Calculated properties

Within DFT (PBE), In2GaTe3 in Immm is found to have a mean atomic volume of 29.5 Å³/atom.
monoclinic Al4GeO8 in C2/m was studied in DFT (PBE), where its harmonic mean of the directional hole effective masses equals 4.168 m₀.
Within DFT (PBE), a neutral Na vacancy in Na6CdCl8 in Fm-3m (30-atom cell) (remark: doubtful) is found to have a net spin magnetisation per cell of 1 Bohr magnetons.
A neutral Lu interstitial in trigonal LaY2LuO6 in P3m1 (supercell size: 30 atoms, reference: pure elements) was studied in DFT (PBEsol) (remark: doubtful), where its E_form equals 4.01 eV.
Within rVV10, a neutral S interstitial in orthorhombic NiGaS2Br2 in Pmm2 (supercell size: 24 atoms, reference: pure elements) is found to have an E_form of 0.73 eV.
rock salt yttrium mononitride (001) (t_film = 9.7 Å) was studied in LAK (remark: doubtful: it includes the strain energy of another functional's geometry), where its specific surface energy equals 1.05 J m-2.
CdTiO3 in Imma was studied in DFT (PBEsol), where its lattice parameter a equals 5.487 Å, its unit cell dimension b equals 7.566 Å and its cell length c equals 5.309 Å.
Within HSE06@PBE, the (100) surface of SnCd2F6 in I4/mmm (7.9 Å film) is found to have an electron affinity of 3.96 eV.